DFT (r2SCAN) gives tetragonal Mg2Ir2In (No. 127) an absorption of a small sphere in water (400 to 700 nm) of 17 μm²/μm³ and an absorption of a small sphere in water (700 to 1350 nm) of 3.8 μm²/μm³.
DFT (r2SCAN) gives monoclinic ErNi2B2 (No. 15) an absorption of a small sphere in water (400 to 700 nm) of 19 μm²/μm³ and an absorption of a small sphere in water (700 to 1350 nm) of 6.1 μm²/μm³.
DFT (r2SCAN) gives cubic Zr3Zn3N (No. 227) an absorption of a small sphere in water (400 to 700 nm) of 16 μm²/μm³ and an absorption of a small sphere in water (700 to 1350 nm) of 5.8 μm²/μm³.
DFT (r2SCAN) gives monoclinic Pd2Au8Zn (No. 12) an absorption of a small sphere in water (400 to 700 nm) of 24 μm²/μm³ and an absorption of a small sphere in water (700 to 1350 nm) of 4.6 μm²/μm³.
r2SCAN+rVV10 predicts that tetragonal Sr2Au4SnSb3 (No. 115) has an absorption of a small sphere in water (400 to 700 nm) of 16 μm²/μm³ and an absorption of a small sphere in water (700 to 1350 nm) of 8.0 μm²/μm³.
r2SCAN+rVV10 predicts that rhombohedral La8P3NTe4 (No. 166) has an absorption of a small sphere in water (400 to 700 nm) of 7.8 μm²/μm³ and an absorption of a small sphere in water (700 to 1350 nm) of 14 μm²/μm³.
DFT (r2SCAN) predicts that tetragonal Ca5Mg3 (No. 140) has an absorption of a small sphere in water (400 to 700 nm) of 78 μm²/μm³ and an absorption of a small sphere in water (700 to 1350 nm) of 3.1 μm²/μm³.
DFT (r2SCAN) gives tetragonal ThCd2Sn (No. 123) an absorption of a small sphere in water (400 to 700 nm) of 21 μm²/μm³ and an absorption of a small sphere in water (700 to 1350 nm) of 4.4 μm²/μm³.
DFT (r2SCAN) gives tetragonal TmZn12 (No. 139) an absorption of a small sphere in water (400 to 700 nm) of 7.9 μm²/μm³ and an absorption of a small sphere in water (700 to 1350 nm) of 3.8 μm²/μm³.
DFT (r2SCAN) gives TiNiZn (Cmcm) an absorption of a small sphere in water (400 to 700 nm) of 15 μm²/μm³ and an absorption of a small sphere in water (700 to 1350 nm) of 4.8 μm²/μm³.
DFT (r2SCAN) predicts that monoclinic Mg2Pd4Zn3 (No. 12) has an absorption of a small sphere in water (400 to 700 nm) of 31 μm²/μm³ and an absorption of a small sphere in water (700 to 1350 nm) of 3.4 μm²/μm³.
DFT (r2SCAN) gives HfPt2Zn2 (Fddd) an absorption of a small sphere in water (400 to 700 nm) of 12 μm²/μm³ and an absorption of a small sphere in water (700 to 1350 nm) of 3.3 μm²/μm³.
DFT (r2SCAN) predicts that HfNiPdSn (F-43m) has an absorption of a small sphere in water (400 to 700 nm) of 13 μm²/μm³ and an absorption of a small sphere in water (700 to 1350 nm) of 5.8 μm²/μm³.
DFT (r2SCAN) gives Ag5Te4 (I4/m) an absorption of a small sphere in water (400 to 700 nm) of 18 μm²/μm³ and an absorption of a small sphere in water (700 to 1350 nm) of 13 μm²/μm³.
DFT (r2SCAN) gives tetragonal La2Ni4Ge3Sb (No. 99) an absorption of a small sphere in water (400 to 700 nm) of 19 μm²/μm³ and an absorption of a small sphere in water (700 to 1350 nm) of 8.9 μm²/μm³.
DFT (r2SCAN) gives orthorhombic MnB2 (No. 71) an absorption of a small sphere in water (400 to 700 nm) of 8.7 μm²/μm³ and an absorption of a small sphere in water (700 to 1350 nm) of 3.8 μm²/μm³.
DFT (r2SCAN) gives Sc3RhGa2AlSn2 (Amm2) an absorption of a small sphere in water (400 to 700 nm) of 10 μm²/μm³ and an absorption of a small sphere in water (700 to 1350 nm) of 3.7 μm²/μm³.
DFT (r2SCAN) predicts that rhombohedral Y4Ru2Pd (No. 166) has an absorption of a small sphere in water (400 to 700 nm) of 19 μm²/μm³ and an absorption of a small sphere in water (700 to 1350 nm) of 4.6 μm²/μm³.
DFT (r2SCAN) predicts that rhombohedral La3Ir8In (No. 160) has an absorption of a small sphere in water (400 to 700 nm) of 13 μm²/μm³ and an absorption of a small sphere in water (700 to 1350 nm) of 2.9 μm²/μm³.
DFT (r2SCAN) gives Sc6MnIn2 (P-62m) an absorption of a small sphere in water (400 to 700 nm) of 19 μm²/μm³ and an absorption of a small sphere in water (700 to 1350 nm) of 7.1 μm²/μm³.
r2SCAN+rVV10 predicts that tetragonal AgAu2SiTe4 (No. 121) has an absorption of a small sphere in water (400 to 700 nm) of 10 μm²/μm³ and an absorption of a small sphere in water (700 to 1350 nm) of 10 μm²/μm³.
DFT (r2SCAN) predicts that Nb2MoB6 (P6/mmm) has an absorption of a small sphere in water (400 to 700 nm) of 16 μm²/μm³ and an absorption of a small sphere in water (700 to 1350 nm) of 3.0 μm²/μm³.
DFT (r2SCAN) gives trigonal Mg6Ir2Cu (No. 164) an absorption of a small sphere in water (400 to 700 nm) of 19 μm²/μm³ and an absorption of a small sphere in water (700 to 1350 nm) of 5.7 μm²/μm³.
DFT (r2SCAN) gives Ti5C4O (Immm) an absorption of a small sphere in water (400 to 700 nm) of 11 μm²/μm³ and an absorption of a small sphere in water (700 to 1350 nm) of 10 μm²/μm³.